Simulation summary

| crystal | symmetry | system | theory | remark | result |
|---|---|---|---|---|---|
| trigonal intermetallic RuAgCu2 | P3m1 | (11-20)-oriented surface, slab thickness = 4.0 Å | BEEF-vdW | - | mean density of states in a window of roughly ±0.2 eV centred on E_F 0.668 states/eV per atom; spin polarization around the Fermi energy 5.40 %; largest single-site spin moment (m_max) 1.065 μB |
| orthorhombic intermetallic NiAu6Cu5 | Immm | - | PET-OMat-S (machine-learned potential) | without LO-TO splitting | highest optical phonon frequency at Γ 196 cm⁻¹ |